First-principles data

r2SCANh gives monoclinic AcBiO3 in P21/c (remark: without LO-TO splitting) a top optical phonon of 610 cm⁻¹.

r²SCAN predicts that Li2ZnNb4O12 in P1 (remark: without LO-TO splitting) has a top optical phonon of 906 cm⁻¹.

r²SCAN gives LiBC4N4 in P-43m (remark: without LO-TO splitting) a top optical phonon of 2334 cm⁻¹.

r2SCANh gives Zn3TeS2 in Cc (remark: without LO-TO splitting) a top optical phonon of 317 cm⁻¹.

r2SCAN+rVV10 gives triclinic InI7 in P-1 (remark: without LO-TO splitting) a top optical phonon of 163 cm⁻¹.

r²SCAN gives hexagonal LuGaO3 in P63cm (remark: without LO-TO splitting) a top optical phonon of 715 cm⁻¹.

PBE0 gives rhombohedral Li2ZrTeO6 in R3 (remark: without LO-TO splitting) a top optical phonon of 835 cm⁻¹.

r2SCAN+U gives orthorhombic TlGdMo2O8 in Pbcn (remark: without LO-TO splitting) a top optical phonon of 948 cm⁻¹.

PBE0 gives K2Cd2Si2O7 in P-31m (remark: without LO-TO splitting) a top optical phonon of 990 cm⁻¹.

r²SCAN gives tetragonal Ga2TeS2 in I41md (remark: without LO-TO splitting) a top optical phonon of 383 cm⁻¹.

PBE0 gives triclinic BaHf15O31 in P1 (remark: without LO-TO splitting) a top optical phonon of 803 cm⁻¹.

r²SCAN predicts that trigonal Nd3Ga5SiO14 in P3 (remark: without LO-TO splitting) has a top optical phonon of 959 cm⁻¹.

r²SCAN gives 1:2 ordered perovskite Ba3MgTa2O9 (remark: without LO-TO splitting) a top optical phonon of 811 cm⁻¹.

r2SCANh gives trigonal Ba3Ga3NbSi2O14 in P321 (remark: without LO-TO splitting) a top optical phonon of 1009 cm⁻¹.

r²SCAN gives Co2Mn3O8 in Pmn21 (remark: without LO-TO splitting) a top optical phonon of 696 cm⁻¹.

B3LYP predicts that tetragonal Zn2GeS4 in I-42m (remark: without LO-TO splitting) has a top optical phonon of 379 cm⁻¹.